Calculated properties

crystal	symmetry	case	theory	remark	activation energy of diffusion at a fixed vacancy concentration [eV]
hexagonal titanium diboride	P6/mmm, #191	cadmium diffusion by exchange with a vacancy, occupying the Ti lattice site, associated with a missing Ti atom	optB86b-vdW on r2SCAN geometries	the same calculation in r2SCAN missed its lab check; may not be converged with the cell's size	5.28